DFT results

crystal; symmetry; functional; result
Cs2Cu3VF12; C2/m; r2SCAN+U; local magnetic moment on V -0.81 Bohr magnetons
Ti3CrB4; Pmmm; r2SCAN; local magnetic moment on Cr 1.69 Bohr magnetons